r2SCAN+U gives orthorhombic DyMnO₃ (remark: 4f moments left out) a magnetic moment per atom of 0.8 μB/atom.

r²SCAN predicts that Fe2P-type Pt₂Ge has a r.m.s. velocity on the Fermi surface of 7.51 10⁵ m/s, a plasma frequency along the a axis of 3.77 eV, a plasma frequency along the b axis of 3.77 eV and a plasma energy along the c direction of 5.11 eV.

HSE predicts that SrPo (space group Fm3̄m) has a theoretical band gap of 2.2 eV.

r²SCAN gives a (100) slab of CsCl-type LiHg a surface energy of 0.6 J/m².

HSE predicts that CaCuN (space group P4/mmm) has a theoretical smallest direct gap of 1.13 eV.

the Boltzmann equation for a metal (on r2SCAN's electron-phonon coupling, with PBEsol's spin-orbit correction) predicts that HfTaSe (space group P4/nmm) (spin-orbit: if heavy) (remark: relaxed again to a c axis 6% longer than its try's) has a r2SCAN electron-phonon resistivity at room temperature, SOC-corrected where applicable of 68.90 μΩ cm and an electron λ_mfp (300 K, r2SCAN, any SOC correction applied) of 3.5 nm.

harmonic phonons in HSE06 (as a correction to r2SCAN's) predicts that Bi₂TiO₅ (space group Cmc2₁) has a zero-point vibrational energy calculated with HSE06 of 57.6 meV per atom, a minimum phonon frequency over cell-doubling q-points from HSE06 (negative values denote imaginary frequencies) of 30 cm-1, a highest phonon wavenumber from the HSE06 hybrid functional of 924 cm-1, a ⟨F⟩_Ti (HSE06) of 560 N/m and a Ti phonon band center from HSE06 of 382 cm-1.

HSE06, with a core hole predicts that RbLiCeO₃ (space group Cmcm) has a largest O 1s core-level shift between sites in HSE06 of 0.18 eV.